DFT results

V₅Ge (Cmmm, orthorhombic), (100)-plane biaxial strain: +1.5%, cell clamped out of plane | DFT (r2SCAN) | density of states N(E) averaged over approximately EF ± 0.2 eV: 0.863 states/eV per atom | strain-induced change in total energy: 7.595 meV/atom | ⟨σ∥⟩ (tension positive): 6.073 GPa
MnPt₇ (I4/mmm, tetragonal), under uniaxial strain of +2.25% in the [001] direction | DFT (PBEsol) (remark: doubtful: the k-mesh, or the interpolation on it, may be too coarse) | strain-induced change in total energy: 4.479 meV/atom | σ (uniaxial, tension positive): 4.281 GPa
Ta3FePt (Cmme) | PBEsol+DMFT | calculated energy band gap: 0.0 eV
C8O4S2 (Pnnm), on the lattice of C8O4Se2 | rVV10 | harmonic average of the effective mass of holes over crystal directions: 1.456 m0
VRuFeIn (F-43m, cubic) | HSE12s | cell volume per atom: 14 Å³/atom
CTe2 (P42/mnm) | evGW0@r²SCAN | calculated lowest direct band-gap energy E_dir: 3.007 eV
Cd₄SnTe₅ (Imm2, orthorhombic) | hybrid DFT (HSE06) | calculated lowest direct band-gap energy E_dir: 1.833 eV
Ba4NiAsO8 (Cmmm) | SevenNet-0 (machine-learned potential) | cell volume per atom: 16 Å³/atom
Mn₂GeBr₆ (P-31m, trigonal), P-31m chemical order, 67% hetero-pairs | hybrid DFT (HSE06) | calculated energy band gap: 3.8 eV
Pd₅Cu₃ (I4mm, tetragonal), in the unit cell of Ag₅Cu₃ | DFT (PBEsol) | elastic stiffness coefficient c33: 135.3 GPa | elastic stiffness coefficient c44: 64.84 GPa | Poisson's ratio (Voigt–Reuss–Hill average): 0.340 | longitudinal sound speed in the polycrystalline material: 4.028 km s⁻¹
KGeP (R3m, rhombohedral) | PET-OMat-S (machine-learned potential) (remark: without LO-TO splitting) | top zone-centre optical mode: 342 cm^-1
Zr₂Pd₂InP (I-42d, tetragonal) | DFT (PBEsol) | isotropic shear modulus μ (Hill approximation): 52.71 GPa | polycrystalline Young's modulus (Hill): 140.2 GPa | elastic stiffness coefficient c11: 194.3 GPa | elastic stiffness coefficient c12: 104.0 GPa | elastic stiffness coefficient c13: 113.1 GPa
CoIr4Zn (P4/mmm) | SCAN+rVV10 | magnetic moment per atom: 0.3 μB/atom
ZrPt₂S₃Se₃ (P3m1, trigonal) | r²SCAN+D3(BJ) | compression modulus: 46 GPa
Co5CuAl4 (P4/mmm), at 10 GPa | r²SCAN+rVV10 | magnetic moment per atom: 0.1 μB/atom
K7Ag5Sb4O16 (P2) | DFT (r2SCAN) (remark: doubtful) | harmonic average of the effective mass of holes over crystal directions: 2.320 m0